We ran r2SCAN on S substituting for Se (site 2 of 2) in Ba4Se2IBr (space group P2/m) (1 in 8) and found that its density of states within about 0.4 eV of the Fermi energy is 0.443 states/eV per atom.
We ran LDA on the neutral O_{i} defect in In3Ti4Hf2 (space group No. 12) (supercell of 27 atoms) and found that its density of states within about 0.4 eV of the Fermi energy is 0.961 states/eV per atom.
We ran r²SCAN+SOC on the Ga_{In} defect in InNi4Pd (space group No. 216) (site fraction 1/4) and found that its density of states within about 0.4 eV of the Fermi energy is 1.057 states/eV per atom.
When IrB3 (space group No. 194) is calculated with r2SCAN, the density of states within about 0.4 eV of the Fermi energy is 0.386 states/eV per atom.
We ran HSE06 on the Sc_{Zr} defect (next to 1 Al, 12 Ni and 3 Zr) in AlNi8Zr3 (space group No. 8) (site fraction 1/9) and found that its density of states within about 0.4 eV of the Fermi energy is 0.494 states/eV per atom.
When the Sn_{Bi} defect in BiCu3S4 (space group No. 31) (site fraction 1/4) is calculated with HISS, the density of states within about 0.4 eV of the Fermi energy is 0.353 states/eV per atom.
We ran MS-B86bl on MoIr6Rh (space group P-6m2) and found that its density of states within about 0.4 eV of the Fermi energy is 0.973 states/eV per atom.
When the neutral Vac_{W} defect (15-fold site) in W5V8 (space group No. 166) (supercell of 52 atoms) is calculated with r2SCAN, the density of states within about 0.4 eV of the Fermi energy is 0.914 states/eV per atom.
We ran r2SCAN on the neutral V_{Pt} defect (5-fold site) in PdPt3Ca2Si4 (space group No. 21) (supercell of 30 atoms) and found that its density of states within about 0.4 eV of the Fermi energy is 0.410 states/eV per atom.
When Ge substituting for Au in A15 V3Au (space group Pm-3n) (1 in 8) is calculated with MS-PBEl, the density of states within about 0.4 eV of the Fermi energy is 1.205 states/eV per atom.
When Pd8PtAs2 (space group No. 12) is calculated with PBEsol, the density of states within about 0.4 eV of the Fermi energy is 0.692 states/eV per atom, the modulus of rigidity (Hill average) is 35.93 GPa, the VRH-averaged elastic modulus E is 101.2 GPa, the ν (Hill average) is 0.408, the isotropic aggregate VP is 4.357 km/s and the polycrystalline transverse sound velocity is 1.720 km/s.
When the Ta_{Y} defect in tetragonal yttrium dicarbide (site fraction 1/8) is calculated with LDA, the density of states within about 0.4 eV of the Fermi energy is 0.251 states/eV per atom.
We ran r²SCAN+SOC on MgPt4Zn2Ge (space group P4/mmm) and found that its density of states within about 0.4 eV of the Fermi energy is 0.268 states/eV per atom.
When Pd5ScSi (space group No. 123) is calculated with r2SCAN, the density of states within about 0.4 eV of the Fermi energy is 0.192 states/eV per atom.
When the O_{C} defect in Si5C (space group No. 187) (O doping level: 16.7%) is calculated with PBEsol, the density of states within about 0.4 eV of the Fermi energy is 0.163 states/eV per atom.
We ran PBEsol on Zn2CuAu (space group No. 59) and found that its density of states within about 0.4 eV of the Fermi energy is 0.268 states/eV per atom.
When the neutral V_{Ba} defect (site 1 of 2) in Hf2YBa3O9 (space group No. 164) (supercell of 30 atoms) is calculated with HISS+SOC, the density of states within about 0.4 eV of the Fermi energy is 0.568 states/eV per atom.
When a neutral Ca-on-Pd antisite (site 2 of 4) in Ca2MnPd9 (space group P4/mmm) (24-atom cell) is calculated with SCAN+rVV10, the density of states within about 0.4 eV of the Fermi energy is 0.575 states/eV per atom, the spin polarisation of the electronic states near the Fermi level is -12.59 %, the net spin magnetic moment per cell is 10.01 μ_B and the largest local spin magnetic moment μ_spin is 4.142 μ_B.
We ran HSE06 on the neutral Se_{Ag} defect in Ag2SbTe2Se (space group No. 8) (supercell of 36 atoms) (remark: doubtful: the average over energy may be far from the value at the Fermi level itself, and can even change the other way) and found that its density of states within about 0.4 eV of the Fermi energy is 0.466 states/eV per atom.
When BaZnGa (space group P-6m2) is calculated with PBEsol, the density of states within about 0.4 eV of the Fermi energy is 0.844 states/eV per atom.
When the Ni_{Pt} defect (site 4 of 4) in Pd2Pt9V (space group No. 123) (site fraction 1/36) is calculated with r2SCAN, the density of states within about 0.4 eV of the Fermi energy is 1.249 states/eV per atom.
We ran LDA on CoHfAs (space group No. 62) and found that its density of states within about 0.4 eV of the Fermi energy is 0.454 states/eV per atom.
When FeCoPt6 (space group Fm-3m) is calculated with rVV10, the density of states within about 0.4 eV of the Fermi energy is 1.196 states/eV per atom, the spin polarisation of the electronic states near the Fermi level is -39.21 % and the largest local spin magnetic moment μ_spin is 3.109 μ_B.
When PdCoFe10 (space group No. 12) is calculated with LDA, the density of states within about 0.4 eV of the Fermi energy is 0.968 states/eV per atom, the spin polarisation of the electronic states near the Fermi level is -13.27 % and the largest local spin magnetic moment μ_spin is 2.642 μ_B.